Calculated properties

Formula & Symmetry & Theory & max ν_NQR(⁴⁵Sc) [MHz] \\
\hline
Sc3AlO & Pm-3m & r2SCAN+rVV10 & 2.62 \\